| Crystal | Symmetry | Functional | Result |
|---|---|---|---|
| BiLaS | No. 139 | r²SCAN+rVV10 | modulus of the bismuth nuclear quadrupole coupling e²Qq/h 903 MHz; highest ν<sub>NQR</sub>(Bi) 150 MHz; S-site V<sub>zz</sub> -3.47 ×10²¹ V/m²; (V<sub>xx</sub> − V<sub>yy</sub>)/V<sub>zz</sub> at the S site 0.00; modulus of the sulfur nuclear quadrupole coupling e²Qq/h 5.83 MHz; highest ν<sub>NQR</sub>(S) 2.91 MHz |
| AlNS<sub>2</sub>Cl<sub>6</sub> | No. 11 | r²SCAN+rVV10 | ⟨q<sub>Bader</sub>⟩(Al) 2.46 e; ⟨q<sub>Bader</sub>⟩(N) -1.54 e; ⟨q<sub>Bader</sub>⟩(S) 1.33 e; ⟨q<sub>Bader</sub>⟩(Cl) -0.60 e |
| Ga<sub>3</sub>CuLa | No. 119 | r²SCAN | ⟨q<sub>Bader</sub>⟩(La) 1.46 e; ⟨q<sub>Bader</sub>⟩(Cu) -0.37 e; ⟨q<sub>Bader</sub>⟩(Ga) -0.36 e |
| Rh5SnSi | P4/mmm | r²SCAN | real part of the dielectric function at 633 nm -6.5; ε<sub>2</sub> at 633 nm 23 |